Computed values

crystal & space group & case & functional & result \\
\hline
Bi$_{2}$Sb$_{2}$S$_{3}$Te$_{3}$ & Cm, monoclinic & +1% biaxial strain in the (010) plane & MACE-MPA-0+D3(BJ) (machine-learned potential) & energy difference ΔE with respect to the unstrained lattice 0.966 meV atom⁻¹; mean in-plane stress σ$_{∥}$ (positive = tensile) 0.518 GPa \\
Hf$_{2}$VSe$_{6}$ & - & 2D sheet, +0.5% biaxial strain in its plane & PET-OMat-S (machine-learned potential) & energy difference ΔE with respect to the unstrained lattice 0.431 meV atom⁻¹; average in-plane stress (tensile positive) 0.356 N/m \\
BiInSe$_{3}$ & - & 2D sheet, +0.8% biaxial strain in its plane & CHGNet 0.3.0 (machine-learned potential) & energy difference ΔE with respect to the unstrained lattice 0.306 meV atom⁻¹; average in-plane stress (tensile positive) 0.209 N/m \\
AlSb & - & +1.5% biaxial strain in the (001) plane & DFT-PBEsol & energy difference ΔE with respect to the unstrained lattice 3.286 meV atom⁻¹; mean in-plane stress σ$_{∥}$ (positive = tensile) 1.156 GPa \\